| formula | system | theory | remark | ¹⁷O quadrupole coupling constant (C_Q) [MHz] | electric-field-gradient (EFG) asymmetry η |
|---|---|---|---|---|---|
| amorphous InGaZnO4 (cooled at 270 K/ps) | O atom (bonded to 1 In, 1 Ga and 1 Zn; 3.31 Å from the defect) at interstitial H (charge -1; as a hydroxyl; nearest metals Ga at 2.4 Å, In at 2.5 Å, Zn at 2.6 Å, In at 2.7 Å and Zn at 2.7 Å) | DFT-r2SCAN | such values missed their lab check; a learned potential made the glass; it may ionize in a larger cell; metals trap two of the electrons, and in HSE06 such forms are almost never as stable as charge +1; includes a lasting rearrangement of the glass | 5.23 | 0.15 |